We ran r2SCAN on a Sr dopant on a Ge site (Sr_Ge) in ordered Ge₀.₂₅Si₀.₇₅ (space group P4̄m2, tetragonal) (alloy with ordered site occupancies) and found that its d_min(Sr–Si), q = 0 is 2.97 angstrom, its distance of the Sr atom from the lattice site, charge 0 is 1.11 angstrom, its d_min(Sr–Si), q = -1 is 3.04 angstrom, its distance of the Sr atom from the lattice site, charge -1 is 1.10 angstrom, its d_min(Sr–Si), q = -2 is 3.04 angstrom and its distance of the Sr atom from the lattice site, charge -2 is 1.12 angstrom.

We ran HSE06 on Sr on Si's site in diamond cubic Si (space group Fd-3m) and found that its d_min(Sr–Si), q = -2 is 2.97 angstrom and its distance of the Sr atom from the lattice site, charge -2 is 1.19 angstrom.